| Crystal | System | Theory | Smallest Wiberg bond order among the Ce–F bonds | Greatest Wiberg index W(Ce–F) | Cerium–hydroxo Wiberg bond order (WBO) |
|---|---|---|---|---|---|
| [CeF5(OH)]2- (solvent: water) | octahedral, singlet | ωB97M-V/SMD//B3LYP-D4 with no outer waters | 0.73 | 0.75 | 0.90 |